DFT results

At the rev-vdW-DF2 level, Ru(chd)(CO)3 adsorbed on Ru(10-15) precovered with 1.2 chd per nm² (1.69 nm² cell, chd: 1,3-cyclohexadiene) (remark: an adsorbed state may be short-lived) shows a shortest bond from adsorbate Ru to surface Ru of 2.60 Å, a d_min(C–Ru), adsorbate C to surface Ru of 1.97 Å, a d_min(O–Ru), adsorbate O to surface Ru of 2.14 Å, a d_max(Ru-C) within the adsorbate of 2.23 Å, a longest C-C bond length in the adsorbate of 1.53 Å and a d_max(C-O) within the adsorbate of 1.24 Å.